DFT results

We ran DFT (LDA) on ordered PbSe0.2Te0.8 in C2/m (under biaxial strain of +1% in the (010) plane) and found that its energy relative to the unstrained structure is 1.921 meV per atom and its avg. in-plane stress (+ = tension) is 0.951 GPa.
When RbAgHfF6 in P312 is calculated with DFT-HSE06, the atomic volume is 20.8 Å^3/atom.
We ran GFN1-xTB (tight binding) on SnGe5 in Imm2 and found that its lowest optical-branch frequency at the BZ center (negative for an imaginary mode) is 50.93 cm-1.
When B3GaP4 in P3m1 is calculated with DFT (LDA), the atomic volume is 13.2 Å^3/atom.
When WCo in P4/mmm is calculated with DFT-HSE06, the calculated energy gap is 0.00 eV.
We ran DFT-r2SCAN on Lu2HfZrN2O4 in C2 and found that its formation energy from the elements is -3.01 eV per atom.
We ran DFT-PBEsol on MgCu2GeTeSe3 in Cm and found that its atomic volume is 23.6 Å^3/atom.
We ran r²SCAN+D3(BJ) on InGaSe2Te in Cm (under biaxial strain of -0.75% in the (001) plane) and found that its lowest optical-branch frequency at the BZ center (negative for an imaginary mode) is 15.19 cm-1.
Experiment gives KCN (Fm-3m) a refractive index of 1.41 (single crystal, at 589 nm, 298 K). We ran DFT-r2SCAN on KCN (potassium cyanide) in Pnma and found that its average ε_∞ is 1.543 and its directionally averaged long-wavelength refractive index is 1.242.
We ran DFT-r2SCAN on VMo4 in R-3m and found that its lattice parameter a is 4.405 Å, its lattice constant c is 13.51 Å, its crystal density is 9.542 g/cm^3 and its average nearest-neighbour interatomic distance is 2.685 Å.
When CaCuO2 in P4/mmm (under biaxial strain of -0.8% in the (110) plane) is calculated with PET-OMat-S (machine-learned potential), the energy relative to the unstrained structure is 1.290 meV per atom and the avg. in-plane stress (+ = tension) is -2.182 GPa.
When SrHN in I4mm is calculated with DFT-r2SCAN, the electron effective mass m* is 0.32 m₀.
When Hg3Zn3Se2S2Te2 in Cm is calculated with DFT-PBEsol, the transverse elastic wave velocity in the polycrystal is 1.689 km/s and the elastic Debye temperature θ_D is 190.3 K.
We ran HISS on Al4CO4 (aluminum tetraoxycarbide) in Cmc2_1 (under biaxial strain of +1% in the (001) plane) and found that its calculated energy gap is 5.85 eV.
We ran DFT-HSE06 on Sc3AlN4 in Pm-3m (+1.5% biaxial strain in the (001) plane) and found that its calculated lowest direct bandgap is 1.431 eV, its energy relative to the unstrained structure is 6.391 meV per atom and its avg. in-plane stress (+ = tension) is 6.347 GPa.
When MoCoAl2 in P4/mmm is calculated with HISS (remark: not the ground state; doubtful), the atomic volume is 13.1 Å^3/atom.
When Ba2CuO2Se in P4/mmm is calculated with DFT-PBEsol (remark: doubtful), the density of electronic states g(E) within roughly 0.4 eV on either side of the Fermi level is 0.387 states/eV per atom.
We ran BEEF-vdW on HfSiC2 in Pmn2_1 and found that its atomic volume is 11.5 Å^3/atom.
When Cs2CoRhS4 in Imm2 is calculated with BEEF-vdW (remark: doubtful: it includes the strain energy of another functional's geometry), the alloy formation enthalpy from the Immm parent compounds CsCoS2 and CsRhS2 is -7.851 meV per atom.
When NiTa7 in P4/mmm is calculated with DFT-r2SCAN, the crystal density is 16.13 g/cm^3, the average nearest-neighbour interatomic distance is 2.797 Å, the lattice parameter a is 4.561 Å, the lattice constant c is 6.561 Å and the Ni-site bond length averaged over the 8 nearest neighbours is 2.784 Å.
When Au4AgIn in C2/m (+1.6% axial strain in the [001] direction) is calculated with DFT-PBEsol, the density of electronic states g(E) within roughly 0.2 eV on either side of the Fermi level is 0.324 states/eV per atom, the energy relative to the unstrained structure is 0.159 meV per atom and the σ (uniaxial, tension positive) is 0.093 GPa.
When InGa2AlP4 in P3m1 is calculated with DFT-r2SCAN, the lowest optical-branch frequency at the BZ center (negative for an imaginary mode) is 54.65 cm-1.
We ran DFT-PBEsol on ordered Hf0.5Zr1.5Cu in P4mm and found that its formation energy from the elements is -0.14 eV per atom.
When MgY2Au in P4/mmm is calculated with DFT-HSE06, the elastic Debye temperature θ_D is 255.7 K.